{"formula": "MgHgZn2Te4", "sg": "I-4", "xc": "DFT-LDA", "hole mass (harmonic mean over directions) [m_e]": 0.171}